{"compound": "AsAlO3", "space_group": "R3m", "system": "at 1.5 GPa", "method": "r2SCAN", "calculated band-gap energy [eV]": 4.20}
{"compound": "N2VZr", "space_group": "P4/mmm, No. 123", "method": "revTPSS", "DOS within ~0.2 eV of E_F [states/eV per atom]": 0.626, "mean Fermi speed [10⁵ m/s]": 4.052, "DOS spin polarization near E_F [%]": 45.11, "highest spin moment of any atom [μ_B]": 1.265}
{"compound": "ordered Mo0.5W0.5S2", "space_group": "P-6m2, No. 187", "system": "+1% (0001) biaxial strain", "method": "PBE+D3(BJ)", "cell length a [Å]": 3.182, "unit-cell edge length c [Å]": 12.06, "density [g/cm3]": 6.404, "mean NN distance [Å]": 2.410, "minimum first-shell distance around W [Å]": 2.413, "longest W–neighbour distance in the first coordination sphere [Å]": 2.413}
{"compound": "Al2SeS", "space_group": "P21/m", "method": "PBE+D3(BJ)", "density [g/cm3]": 2.965, "mean NN distance [Å]": 2.394, "cell length a [Å]": 5.193, "unit cell dimension b [Å]": 3.665, "unit-cell edge length c [Å]": 9.941, "∠(a, c) of the conventional cell [°]": 102.4}